First-principles data

crystal; space group; case; theory; remark; result; experimental value
zinc telluride (ZnTe); F4̄3m, No. 216; -; dielectric-dependent hybrid r²SCAN; -; theoretical band-gap energy with spin-orbit effects included 2.33 eV; band gap 2.3 eV (zincblende)
Bi-on-P substitutional defect at the interface of In₀.₅Al₀.₅P on (001)-oriented In₀.₅Ga₀.₅P; -; at a coverage of 0.78 × 10¹⁴ atoms cm⁻²; r²SCAN; -; "energy to transfer the dopant from the In₀.₅Ga₀.₅P interior to the interface 0.00 eV; energy to transfer the dopant from the In₀.₅Al₀.₅P interior to the interface -0.22 eV; band offset shift (In₀.₅Al₀.₅P − In₀.₅Ga₀.₅P) 0.00 eV"; -
rhombohedral NdAlO₃(112̄0) grown on cubic TiNiSn(110); -; -; r²SCAN+rVV10 with HSE06 band edges; 4f levels left out; "valence band step from TiNiSn to NdAlO₃ -3.75 eV; conduction band step from TiNiSn to NdAlO₃ 1.33 eV"; -
P-3m1 HfS2(0001) on 6H SiC(0001)B; -; -; r²SCAN+rVV10 with HSE06 band edges; -; "valence band step from SiC to HfS₂ -0.69 eV; conduction band step from SiC to HfS₂ -1.76 eV"; -
fcc Cu(100)/rhombohedral CaMgC₂O₆(101̄4); -; -; r²SCAN+rVV10; -; "minimum distance across the interface d_min 2.18 Å; interface dipole potential step ΔV 0.98 eV"; -
rhombohedral LiPb(112̄0)/cubic In₂O₃(110); -; -; r²SCAN+rVV10; this method failed a lab check: work of separation; interfacial work of separation 1.78 J m-2; -
Zr₅Pb₃/ZnS(001) Schottky contact; -; -; r²SCAN; -; energy per unit interface area -0.28 J m-2; -
Pnma Co2Si(001) on Pbcn Rh2S3(010); -; -; r²SCAN+rVV10; -; "minimum distance across the interface d_min 2.03 Å; interface dipole potential step ΔV -1.02 eV"; -